Computed values

We ran r2SCAN+rVV10 on NH adsorbed on a bare TiN(100) slab (undissociated, 0.86 molecules/nm²) (remark: this method missed its lab check; the program warned about an electronic state; a bond of the surface opens) and found that its adsorption energy (negative if bound) is -3.97 eV.

We ran HSE06-D3//r2SCAN+rVV10 on the SiH2 adsorption complex on OH-covered amorphous Al2O3, with 7.2 OH groups/nm² (undissociated, 0.90 molecules/nm²) (remark: not checked against measurements; one small patch, and a learned potential made the glass; the surface is metastable, as it has a lower form; at best metastable, as a reacted form is lower in r2SCAN+rVV10; a bond of the surface opens) and found that its adsorption energy (negative if bound) is -2.22 eV.

When EtSH adsorbed on hydroxylated monoclinic HfO2(-111), with 2.3 terminal OH, 2.3 bridging OH and 2.3 H2O per nm² (coverage 0.76 per nm², intact) is calculated with RPBE-D3//r2SCAN+rVV10 (remark: not checked against measurements), the adsorption energy (negative if bound) is -0.80 eV.

We ran ωB97M-V//r2SCAN+rVV10 on SiMe3(NMe2) adsorbed on Si(100)-(2×1), with one F on each dimer atom (undissociated, 0.85 molecules/nm²) (remark: not checked against measurements) and found that its adsorption energy (negative if bound) is -0.73 eV.

When benzene adsorbed on amorphous SiO2 with 2.1 OSiMe3 and 2.1 OH per nm² (coverage 0.69 per nm², intact) is calculated with ωB97M-V//r2SCAN+rVV10 (remark: not checked against measurements; one small patch, and a learned potential made the glass; the surface is metastable, as it has a lower form), the adsorption energy (negative if bound) is -0.49 eV.

When iPrOH adsorbed on bare anatase TiO2(101) (undissociated, 0.86 molecules/nm²) is calculated with r2SCAN+rVV10, the adsorption energy (negative if bound) is -1.29 eV.

When (benzene)(1,3-cyclohexadiene)ruthenium adsorbed on Ru(0001), with a full layer of H in fcc hollows (coverage 0.99 per nm², intact) is calculated with vdW-DF2 (remark: not checked against measurements), the adsorption energy (negative if bound) is -0.59 eV.

When SiCl2 on Ni-terminated δ-Ni2Si(100), indexed with b < a < c is calculated with rev-vdW-DF2 (remark: this method missed its lab check), the adsorption energy E_ads (negative = bound) is -2.70 eV and the ΔE_form with HCl, SiH4 and H2 gases as the energy reference is -2.90 eV.

When phenol adsorbed on bare Mo(110) (coverage 0.89 per nm², intact) is calculated with r2SCAN+rVV10 (remark: this method missed its lab check), the adsorption energy (negative if bound) is -3.00 eV.

When (3-aminopropyl)triethoxysilane adsorbed on amorphous Si3N4 with 4.3 NH2 and 4.3 NH per nm² (undissociated, 0.43 molecules/nm²) is calculated with ωB97M-V//r2SCAN+rVV10 (remark: not checked against measurements; one small patch, and a learned potential made the glass; the surface is metastable, as it has a lower form; a bond of the surface opens), the adsorption energy (negative if bound) is -1.22 eV.

We ran rev-vdW-DF2 on AlI on Al-terminated Al3Ti(110) (remark: this method missed its lab check) and found that its adsorption energy E_ads (negative = bound) is -2.20 eV and its formation energy referenced to solid Al and gas-phase HI and H2 is -1.70 eV.

When atomic Cl adsorbed on bare GaAs(110) (coverage 0.74 per nm²) is calculated with rev-vdW-DF2//r2SCAN+rVV10 (remark: the same calculation in r2SCAN+rVV10 missed its lab check), the adsorption energy (negative if bound) is -2.62 eV and the E(adsorbate/surface) − E(surface) − ½E(Cl2) is -1.20 eV.